Y4SeTe5 in C2/m, +1.2% biaxial strain in the (010) plane by SG4 -> near-Fermi-level density of states (DOS, window half-width ≈ 0.2 eV) 0.158 states/eV per atom
Ag7Cu intermetallic in Fmmm, #69 by HSE12s -> near-Fermi-level density of states (DOS, window half-width ≈ 0.2 eV) 0.252 states/eV per atom
MgCdZnSnS4 in I-4 by hybrid DFT (HSE06) -> volume per atom 25.0 Å³ per atom
lanthanum zinc silicide La2ZnSi in P4/mmm, #123 by hybrid DFT (HSE06) -> formation energy per atom -0.49 eV/atom
Nb2NiSb in P21/m by DFT (r2SCAN) -> formation energy per atom -0.20 eV/atom
MnFePb2 intermetallic in P4/mmm, #123 by PBEsol+DMFT -> maximum PM-phase persistent d-shell moment 3.545 μ_B, highest instantaneous on-site magnetic moment of the d electrons 3.668 μ_B
W2S3Se in R3m by Hartree-Fock -> computed E_gap 4.91 eV
Hf3Sn intermetallic in P63/mmc, #194 by MACE-MPA-0 (machine-learned potential) (remark: doubtful: the cell is unstable against strain in DFT) -> elastic modulus C44 36.81 GPa, Poisson's ratio νH in the Hill approximation 0.373, isotropic aggregate VP 3.526 km s⁻¹, polycrystalline transverse sound velocity 1.585 km s⁻¹, Debye temperature (elastic) 190.9 K
calcium gallium oxide Ca2Ga2O5 in Ima2, #46 by hybrid DFT (HSE06) -> computed E_gap 3.97 eV
Co4Ga in I4/m, -3.6% biaxial strain in the (001) plane, other dimensions held by DFT (LDA) -> strain-induced change in total energy 47.86 meV atom⁻¹, direction-averaged in-plane stress σip (positive for tension) -22.51 GPa
ZrGaNi6 intermetallic in P4/mmm, #123 by MACE-MPA-0 (machine-learned potential) -> elastic modulus C44 107.3 GPa, Poisson's ratio νH in the Hill approximation 0.307, isotropic aggregate VP 5.737 km s⁻¹, polycrystalline transverse sound velocity 3.026 km s⁻¹, Debye temperature (elastic) 434.5 K
yttrium iron boride YFeB in P4/nmm, #129, at 8 GPa by DFT-PBEsol -> volume per atom 13.8 Å³ per atom
strontium platinum silver antimonide Sr2Pt4AgSb3 in P-4m2, #115 by PET-MAD-S 1.6 (machine-learned potential) -> formation energy per atom -0.78 eV/atom
Fe3Co3Ni4 intermetallic in P3m1, #156 by DFT-PBEsol -> volume per atom 10.6 Å³ per atom
MgCd3S3Se in Pmmm, #47, biaxially strained by +0.75% in the (100) plane by DFT (r2SCAN) -> computed minimum direct band gap 0.526 eV
magnesium hafnium nitride MgHfN2 in I41/amd, #141 by DFT-PBEsol -> volume per atom 11.1 Å³ per atom
titanium oxide Ti4O5 in I4/m, #87, biaxially strained by -1% in the (100) plane by GFN1-xTB (tight binding) -> near-Fermi-level density of states (DOS, window half-width ≈ 0.2 eV) 2.151 states/eV per atom, strain-induced change in total energy 0.032 meV atom⁻¹, direction-averaged in-plane stress σip (positive for tension) 0.546 GPa
NiZrGeAs in P4/nmm, #129 by DFT-PBEsol -> net magnetic moment μ 0.04 μB/atom
hafnium niobium tin sulfide Hf2NbSnS8 in P2/m, #10, under uniaxial strain of +1% in the [001] direction by r2SCAN+D3(BJ) -> lattice constant a 5.850 Å, unit-cell edge length b 3.555 Å, c lattice constant 12.65 Å, volumetric mass density 5.208 g/cm^3, average nearest-neighbour interatomic distance 2.508 Å, minimum distance from Nb to its nearest neighbors 2.481 Å
ZrTlAl2 intermetallic in P4/mmm, #123 by DFT (r2SCAN) -> compression modulus 92 GPa
Bi2GeO5 in Cmc21, #36, biaxially strained by -1.5% in the (001) plane by DFT (r2SCAN) -> strain-induced change in total energy 4.506 meV atom⁻¹, direction-averaged in-plane stress σip (positive for tension) -2.996 GPa
scandium sulfide Sc2S3 in Fddd, #70, biaxially strained by +2.4% in the (001) plane by DD-PBE0 -> computed minimum direct band gap 2.022 eV; vs measured: unstrained Sc2S3 (Fddd): band gap 2.78 eV
ordered IrIn0.2Al0.8 in P4/mmm, #123 by DFT-PBEsol -> formation energy per atom -0.76 eV/atom
MnNiZn6 intermetallic in Fm-3m, #225 by MACE-MPA-0 (machine-learned potential) (remark: not the ground state) -> formation energy per atom -0.08 eV/atom
33R-SiC by hybrid DFT (HSE06) -> computed E_gap 2.92 eV; vs measured: band gap 3.0 eV (33R)
Cr2Mn3Al intermetallic in P4/mmm, #123, at 2.5 GPa by rMS-RPBEl -> volume per atom 11.1 Å³ per atom
C12H6Se6 in C2/c, #15, at 8 GPa by PET-OMat-S+D3(BJ) (machine-learned potential) -> frequency of the lowest Γ-point optical mode (negative values denote imaginary frequencies) 65.85 cm⁻¹
TiVCSi in P-3m1, #164, under uniaxial strain of -2.4% in the [0001] direction by DFT (r2SCAN) -> average transverse strain 0.752 %
NbMoSn2S8 in C2/m by MACE-MPA-0 (machine-learned potential) -> compression modulus 38 GPa
lithium copper bromide Li4CuBr5 in R3m, #160, under uniaxial strain of -1% in the [11-20] direction by AM05 -> hole effective mass mh* harmonically averaged over directions 1.323 m0
C6Br6 in P21/c by optB88-vdW -> computed minimum direct band gap 2.504 eV
manganese nickel arsenide MnNi2As in P4/mmm, #123, (001)-plane biaxial strain: -2.4%, cell clamped out of plane by DFT (r2SCAN) -> near-Fermi-level density of states (DOS, window half-width ≈ 0.4 eV) 0.559 states/eV per atom, highest spin moment of any atom 3.514 μ_B, strain-induced change in total energy 13.44 meV atom⁻¹, direction-averaged in-plane stress σip (positive for tension) -8.252 GPa